Computed values

With r2SCAN+rVV10//rev-vdW-DF2, we obtain for the reaction Ru(Me-amd)2* → Ru(Me-amd)* + Me-amd* on Ru(0001) (Me-amd: N,N'-dimethylacetamidinate) (remark: the same calculation in rev-vdW-DF2 missed its lab check) an activation barrier from the adsorbed reactant of 0.79 eV.